Calculated properties

compound	symmetry	functional	result	expt.
Bi2GaO5	C2/c	DFT-HSE06	crystal density 7.59 g/cm³; energy above the convex hull of competing phases 100 meV per atom	-
rhombohedral HgGa4As4Se	R3m, no. 160	r²SCAN+rVV10	crystal density 6.04 g/cm³; energy above the convex hull of competing phases 17 meV per atom; atomization energy per atom 3.17 eV/atom	-
triclinic Pt7Sn8ReS8	P1, no. 1	DFT-r2SCAN	crystal density 9.72 g/cm³; energy above the convex hull of competing phases 96 meV per atom; atomization energy per atom 4.59 eV/atom	-
tetragonal Mg14CdZnO16	P4/mmm, no. 123	DFT-r2SCAN	crystal density 4.17 g/cm³; energy above the convex hull of competing phases 37 meV per atom; atomization energy per atom 4.99 eV/atom	-
cubic NbRh7	Fm-3m, no. 225	DFT-r2SCAN	crystal density 11.97 g/cm³; energy above the convex hull of competing phases 31 meV per atom; atomization energy per atom 5.82 eV/atom; Fermi-level density of states 0.97 per eV per atom	-
tetragonal LiFe47Ge16	I4/mmm, no. 139	DFT-r2SCAN	crystal density 7.99 g/cm³; energy above the convex hull of competing phases 12 meV per atom; atomization energy per atom 4.49 eV/atom; Fermi-level density of states 0.38 per eV per atom	-
monoclinic LaGd7Nb8O32	C2, no. 5	DFT-r2SCAN	crystal density 6.72 g/cm³; energy above the convex hull of competing phases 3 meV per atom; atomization energy per atom 7.05 eV/atom	-
rhombohedral Bi2SbSe	R-3m, no. 166	r²SCAN+rVV10	crystal density 8.67 g/cm³; energy above the convex hull of competing phases 101 meV per atom; atomization energy per atom 2.74 eV/atom; Fermi-level density of states 0.53 per eV per atom	-
hexagonal SrBe3O4	P-62c, no. 190	DFT-r2SCAN	crystal density 3.64 g/cm³; energy above the convex hull of competing phases -11 meV per atom; atomization energy per atom 6.04 eV/atom	-
orthorhombic CeRu2B	Pnma, no. 62	DFT-r2SCAN	crystal density 9.62 g/cm³; energy above the convex hull of competing phases 78 meV per atom; atomization energy per atom 6.14 eV/atom; Fermi-level density of states 0.68 per eV per atom	-
tetragonal BaGe2P2	P42mc, no. 105	DFT-r2SCAN	crystal density 4.56 g/cm³; energy above the convex hull of competing phases -21 meV per atom; atomization energy per atom 3.94 eV/atom	density = 4.6 g/cm³ (single crystal, measured density)
tetragonal Ti4ZnAl11	P4mm, no. 99	DFT-r2SCAN	crystal density 3.71 g/cm³; energy above the convex hull of competing phases 15 meV per atom; atomization energy per atom 4.15 eV/atom; Fermi-level density of states 0.30 per eV per atom	-
rhombohedral Sc16Ge15SiO56	R-3m, no. 166	DFT-r2SCAN	crystal density 5.15 g/cm³; energy above the convex hull of competing phases 5 meV per atom; atomization energy per atom 6.06 eV/atom	-
triclinic Bi4MnFe3O12	P1, no. 1	r²SCAN+rVV10	crystal density 8.48 g/cm³; energy above the convex hull of competing phases 15 meV per atom; atomization energy per atom 4.72 eV/atom	-
orthorhombic Zr4AlN2	Cmcm, no. 63	DFT-r2SCAN	crystal density 6.29 g/cm³; energy above the convex hull of competing phases 53 meV per atom; atomization energy per atom 6.42 eV/atom; Fermi-level density of states 0.37 per eV per atom	-
hexagonal Ti2PdN	P63/mmc, no. 194	DFT-r2SCAN	crystal density 7.08 g/cm³; energy above the convex hull of competing phases 52 meV per atom; atomization energy per atom 5.80 eV/atom; Fermi-level density of states 0.78 per eV per atom	-